According to r2SCAN+rVV10, Cd$_2$Re$_3$Ti$_5$ (space group P4mm) has a ρ of 10.32 g/cm^3, an energy above the convex hull of competing phases of 26 meV/atom, an atomisation energy per atom of 5.42 eV atom⁻¹ and a N(E$_F$) of 0.46 per eV per atom.
At the DFT (r2SCAN) level, Al$_4$GaPd$_4$ (space group R-3m) shows a ρ of 7.33 g/cm^3, an energy above the convex hull of competing phases of 37 meV/atom, an atomisation energy per atom of 4.52 eV atom⁻¹ and a N(E$_F$) of 0.23 per eV per atom.